[HSE06] m-zirconium oxide, N substitutional on O, charge +2, spin 1/2, on the O site with 3 Zr at a mean 2.09 Å, about C1 symmetry, nucleus: Zr with 7 O at 2.07 to 2.30 Å, 3.13 Å from the atom with the most spin (remark: the isotropic part is numerically unsure by about 3 MHz; the isotropic part lacks core polarization): ⁹¹Zr hyperfine interaction tensor eigenvalue closest to zero = -10.7 MHz, intermediate-magnitude principal value of the ⁹¹Zr hyperfine tensor = -10.7 MHz, A(⁹¹Zr) principal value (largest in magnitude) = -16.2 MHz